First-principles data

We ran LDA on fcc palladium and found that its elastic constant C$_{44}$ is 85.22 GPa, its Voigt-Reuss-Hill Poisson ratio ν$_{VRH}$ is 0.381, its longitudinal sound speed in the polycrystalline material is 4.946 km/s, its transverse elastic wave velocity in the polycrystal is 2.171 km/s and its Debye temperature from elastic wave velocities is 301.6 K. As measured, it has a C44 of 71.7 GPa (single crystal, 300 K, adiabatic), a Poisson's ratio of 0.39 (fcc), a longitudinal speed of sound of 4.57 km/s (ultrasonic), a transverse speed of sound of 1900 m/s (fcc) and a Debye temperature of 270 K (resistivity, Bloch-Grüneisen fit, high-temperature value (theta/3 to theta)).
When hexagonal GaInSe$_3$ (space group P6$_3$/mmc, No. 194) is calculated with PET-OMAD-S (machine-learned potential), the elastic constant C$_{44}$ is 27.77 GPa, the Voigt-Reuss-Hill Poisson ratio ν$_{VRH}$ is 0.379, the longitudinal sound speed in the polycrystalline material is 3.813 km/s, the transverse elastic wave velocity in the polycrystal is 1.683 km/s and the Debye temperature from elastic wave velocities is 194.5 K.
We ran SevenNet-0 (machine-learned potential) on tetragonal Cu$_6$ZrHfB (space group P4mm, No. 99) and found that its elastic constant C$_{44}$ is 37.32 GPa.
When tetragonal ordered Ge$_{2.5}$Si$_{0.5}$N$_4$ (space group I$\bar{4}$, No. 82) is calculated with PET-OMat-S (machine-learned potential), the elastic constant C$_{44}$ is 150.1 GPa.
We ran PET-OMat-S+D3(BJ) (machine-learned potential) on Al4Te2SeS (space group P3m1) and found that its elastic constant C$_{44}$ is 9.10 GPa.
When trigonal Ga$_2$Ti$_4$CN (space group P$\bar{3}$m1, No. 164) is calculated with SevenNet-0 (machine-learned potential), the elastic constant C$_{44}$ is 59.71 GPa.
When trigonal AlGa$_5$PAs$_5$ (space group P3m1, No. 156) is calculated with SevenNet-0 (machine-learned potential), the elastic constant C$_{44}$ is 26.16 GPa.
When trigonal ordered HgS$_{0.5}$Se$_{0.5}$ (space group P3m1, No. 156) is calculated with PBE (remark: doubtful), the elastic constant C$_{44}$ is 11.59 GPa, the Voigt-Reuss-Hill Poisson ratio ν$_{VRH}$ is 0.364, the longitudinal sound speed in the polycrystalline material is 2.930 km/s, the transverse elastic wave velocity in the polycrystal is 1.353 km/s and the Debye temperature from elastic wave velocities is 147.5 K.